Calculated properties

Crystal & System & Method & Remark & ¹H a_iso [MHz] & Smallest-magnitude principal value of the ¹H hyperfine tensor [MHz] & ¹H hyperfine interaction along the principal axis of second-strongest coupling [MHz] & ¹H A-tensor principal value (largest by absolute value) [MHz] \\
\hline
InGaZnO₄ in a low-density amorphous state at 4.75 g/cm³ & H atom (neighbours In at 1.76 Å (which has 4 O), Zn at 1.93 Å (3 O); nearest O at 2.67 and 2.92 Å) at an O vacancy holding one H (charge 0; as H on metal; the missing O was bonded to 1 In, 1 Ga and 1 Zn; nearest metals In at 2.1 Å, Zn at 2.1 Å, Ga at 3.0 Å, Ga at 3.5 Å and Zn at 3.7 Å) & r2SCAN & not checked against measurements; a learned potential made the glass; this form is never the stable one in HSE06 & 4.0 & 2.9 & 3.0 & 6.2 \\